DFT results

crystal	symmetry	method	bulk modulus [GPa]
Fe1 Ge1 Mn1 Rh1	F-43m	MACE-MPA-0 (machine-learned potential)	186
B1 P1 Ru2 Y1	Cmcm	DFT-r2SCAN	192